Within GGA-PBE, Al1 Co1 Ir1 Ti1 [Pmmm] (under biaxial strain of -1% in the (010) plane) is found to have a longest Al–neighbour distance in the first coordination sphere of 2.867 Å and a lattice strain perpendicular to the (010) planes of 0.933 %.
Al2 Ge3 N8 Zn3 [Cmm2] (under biaxial strain of +1.5% in the (001) plane) was studied in GGA-PBEsol, where its longest Al–neighbour distance in the first coordination sphere equals 2.012 Å and its lattice strain perpendicular to the (001) planes equals -2.031 %.
Al1 Cu1 Ru1 W1 [Pmmm] (under 2.5 GPa pressure) was studied in r2SCAN meta-GGA, where its longest Al–neighbour distance in the first coordination sphere equals 3.054 Å and its change in cell volume equals -1.055 %.
theta-Al2O3 [C2/m] (+1% biaxial strain in the (001) plane) was studied in GGA-PBE, where its longest Al–neighbour distance in the first coordination sphere equals 2.035 Å and its lattice strain perpendicular to the (001) planes equals -0.464 %.
Al8 Mo1 Ti3 [Imm2] (-1% uniaxial strain parallel to [100]) was studied in GGA-PBEsol, where its longest Al–neighbour distance in the first coordination sphere equals 2.886 Å and its strain averaged over the two transverse directions equals 0.361 %.
Within GGA-PBE, Ga2AlBAs4 [Pm] (-0.75% uniaxial strain along [100]) is found to have a longest Al–neighbour distance in the first coordination sphere of 2.464 Å and a strain averaged over the two transverse directions of 0.229 %.
Within GGA-PBE, ordered TiGa0.5Al0.5 [Cmmm] (+0.75% uniaxial strain parallel to [010]) is found to have a longest Al–neighbour distance in the first coordination sphere of 2.842 Å and a strain averaged over the two transverse directions of -0.243 %.
Al2 Ba1 In2 [Imm2] was studied in GGA-PBEsol, where its longest Al–neighbour distance in the first coordination sphere equals 2.872 Å.
Within GGA-PBEsol, Al1 Ga5 N6 [Cm] (under biaxial strain of -2.4% in the (001) plane) is found to have a longest Al–neighbour distance in the first coordination sphere of 1.886 Å and a lattice strain perpendicular to the (001) planes of 1.806 %.
ordered Ga0.8Al0.2P [Imm2] (under biaxial strain of -0.5% in the (010) plane) was studied in GGA-PBE, where its longest Al–neighbour distance in the first coordination sphere equals 2.378 Å and its lattice strain perpendicular to the (010) planes equals 0.269 %.
Al1 B1 N2 [Cm] (+4.5% uniaxial strain parallel to [010]) was studied in GGA-PBEsol, where its longest Al–neighbour distance in the first coordination sphere equals 2.169 Å and its strain averaged over the two transverse directions equals -1.084 %.
Within GGA-PBEsol, Fe3Ni3AlSb [Amm2] is found to have a longest Al–neighbour distance in the first coordination sphere of 2.617 Å.
Within GGA-PBEsol, Al1 Li2 Ni1 O4 [C2/m] (under biaxial strain of -1.5% in the (001) plane) is found to have a longest Al–neighbour distance in the first coordination sphere of 1.908 Å and a lattice strain perpendicular to the (001) planes of 0.986 %.
Al3 As1 Ga3 P5 [P1] (under 1 GPa pressure) was studied in GGA-PBE, where its longest Al–neighbour distance in the first coordination sphere equals 2.448 Å and its change in cell volume equals -1.258 %.
Within GGA-PBEsol, Ag3 Al5 Cu4 [Cmm2] (under 5 GPa pressure) is found to have a longest Al–neighbour distance in the first coordination sphere of 3.157 Å and a change in cell volume of -3.979 %.
Within GGA-PBEsol, ordered In0.75Al0.25N [C2/m] (-1% uniaxial strain parallel to [001]) is found to have a longest Al–neighbour distance in the first coordination sphere of 2.283 Å and a strain averaged over the two transverse directions of 0.324 %.
Within GGA-PBEsol, Al1 As1 Ga4 P4 [Imm2] (under biaxial strain of +1.6% in the (001) plane) is found to have a longest Al–neighbour distance in the first coordination sphere of 2.439 Å and a lattice strain perpendicular to the (001) planes of -1.490 %.
Al4 As1 P2 Sb1 [Pmm2] (+3% uniaxial strain parallel to [001]) was studied in GGA-PBEsol, where its longest Al–neighbour distance in the first coordination sphere equals 2.627 Å and its strain averaged over the two transverse directions equals -0.958 %.
Al5 In2 [C2/m] (under biaxial strain of +1% in the (100) plane) was studied in DFT-LDA, where its longest Al–neighbour distance in the first coordination sphere equals 3.241 Å and its lattice strain perpendicular to the (100) planes equals -0.925 %.
Al4 Ni3 [C2/m] (-1% uniaxial strain parallel to [010]) was studied in GGA-PBEsol, where its longest Al–neighbour distance in the first coordination sphere equals 2.483 Å.
Within GGA-PBEsol, Al3 As2 In3 P1 Sb3 [Cm] (under 1 GPa pressure) is found to have a longest Al–neighbour distance in the first coordination sphere of 2.672 Å and a change in cell volume of -1.754 %.
Within r2SCAN meta-GGA, Al2 B3 N3 P2 [Cm] (under 20 GPa pressure) is found to have a longest Al–neighbour distance in the first coordination sphere of 1.849 Å and a change in cell volume of -8.396 %.
Al5 Cu1 Ni2 Ru2 [P2/m] (+1.2% uniaxial strain parallel to [001]) was studied in GGA-PBEsol, where its longest Al–neighbour distance in the first coordination sphere equals 3.139 Å.
Within GGA-PBEsol, yttrium orthoaluminate [Imma] (under biaxial strain of +2% in the (001) plane) is found to have a longest Al–neighbour distance in the first coordination sphere of 1.950 Å and a lattice strain perpendicular to the (001) planes of -1.121 %.